Calculated properties

(H3O)Al(H5O2)F5·2H2O (space group Pc) by r2SCAN+rVV10 and r2SCAN => elastic constant (C44) 13.3 GPa, elastic constant (C55) 10.6 GPa, elastic constant (C66) 16.7 GPa, elastic constant (C15) 9.8 GPa, elastic constant (C25) -3.2 GPa, elastic constant (C35) -13.2 GPa
Ag2GeSeS2 (space group Cmc21), conduction-band electrons by r2SCAN + spin-orbit coupling (remark: The undoped crystal's own electrons and holes change the coefficient by 10 μV/K or more up to 10¹⁸ per cm³ at 900 K, and the second set's often at heavier doping and lower temperature too. Those values hang on the gap, and on giving electrons and holes the same relaxation time. r2SCAN usually makes a gap too narrow. HSE06 gives these bands a gap of 1.45 eV) => Seebeck coefficient at 900 K (doping 1e+18 per cm³) -375 μV/K, Seebeck coefficient at 900 K (doping 1e+19 per cm³) -223 μV/K, Seebeck coefficient at 900 K (doping 1e+20 per cm³) -88 μV/K
SnGe7Te8 (space group R3m), positive charge carriers (holes) by HSE06 + spin-orbit coupling => highest power factor over relaxation time (300 K) 17 ×10¹⁰ W/(m K² s), highest power factor over relaxation time (600 K) 45 ×10¹⁰ W/(m K² s), highest power factor over relaxation time (900 K) 68 ×10¹⁰ W/(m K² s)
V2Cr4O9 (space group P-3c1) by r2SCAN+U => rms displacement along one axis at 298 K (Cr) 0.055 Å, rms displacement along one axis at 298 K (V) 0.056 Å, rms displacement along one axis at 298 K (O) 0.066 Å
VCr2S4 (space group Cm) by r2SCAN and HSE06 (remark: signs depend on the cell's orientation) => piezoelectric strain coefficient (d11) 1.2 pC/N, piezoelectric strain coefficient (d12) 0.7 pC/N, piezoelectric strain coefficient (d13) -1.8 pC/N, piezoelectric strain coefficient (d15) -6.0 pC/N, piezoelectric strain coefficient (d24) -2.2 pC/N, piezoelectric strain coefficient (d26) 1.2 pC/N
NiAs-type molybdenum mononitride, nitrogen 1s core state, reference: TiN, in space group 225 by r²SCAN => binding energy from the Fermi level 397.56 eV, binding energy shift 0.39 eV, initial state part of the shift 0.59 eV, screening part of the shift -0.20 eV
SnSrGeO5 (space group C2/c) by r²SCAN => mean on site force constant (Sr) 126 N/m, mean on site force constant (Sn) 436 N/m, mean on site force constant (Ge) 566 N/m, mean on site force constant (O) 238 N/m
dithallium triselenide (Tl2Se3) (space group C2/c), positive charge carriers (holes) by r2SCAN + spin-orbit coupling (remark: The undoped crystal's own electrons and holes change the coefficient by 10 μV/K or more up to 10¹⁸ per cm³ at 600 K and up to 10¹⁹ at 900 K, and the second set's often at heavier doping and lower temperature too. Those values, of which some even have their sign reversed, hang on the gap, and on giving electrons and holes the same relaxation time. r2SCAN usually makes a gap too narrow. HSE06 gives these bands a gap of 0.97 eV) => Seebeck coefficient at 300 K (doping 1e+18 per cm³) 567 μV/K, Seebeck coefficient at 300 K (doping 1e+19 per cm³) 369 μV/K, Seebeck coefficient at 300 K (doping 1e+20 per cm³) 180 μV/K, Seebeck coefficient at 300 K (doping 1e+21 per cm³) 88 μV/K
Be2MgSe3 (space group Cc) by r²SCAN => percent change of axes for 1 percent of volume (a) 0.34, percent change of axes for 1 percent of volume (b) 0.30, percent change of axes for 1 percent of volume (c) 0.37
indium orthotantalate (InTaO4) (space group C2/m) by r²SCAN => mean on site force constant (In) 285 N/m, mean on site force constant (Ta) 592 N/m, mean on site force constant (O) 242 N/m
BaSr3S4 (space group Cmmm) by r2SCAN+rVV10 => mean phonon frequency (Ba) 99 cm-1, mean phonon frequency (Sr) 118 cm-1, mean phonon frequency (S) 196 cm-1
Ta3GdO9 (space group C2/m), at 600 K by r²SCAN => cubic forces at classical thermal displacements percent of harmonic 17, four phonon percent of heat carrying phonons scattering 9, tunnelling percent of conductivity 36